Simulation summary

Formula, Space group, Case, measured, Method, Remark, Result
nickel orthotitanate(210) slab, "Fd-3m, no. 227", -, -, r2SCAN, may be polar, specific surface energy 1.7 J m⁻²
beta-hafnium oxide phosphate, -, -, -, r2SCAN, -, volume 13 Å³/atom
In7SbSe20, Cm, (20-1) surface, -, r2SCAN+rVV10, -, specific surface energy 0.2 J m⁻²
InO(OH), Pmn21, -, density 6.25 g/cm³ (X-ray density), r2SCAN, -, D_calc 6.12 g cm⁻³; energy above the lowest-energy combination of other phases -3 meV/atom; atomization energy per atom 4.18 eV/atom